Compound	Space group	Method	Remark	Energy relative to the composition-weighted average of Sc₂In₂AlN₅ and Y₂In₂AlN₅ in their Imm2 forms [meV atom⁻¹]
YScIn2AlN5	Imm2	DFT-LDA	doubtful: it includes the strain energy of another functional's geometry	-0.384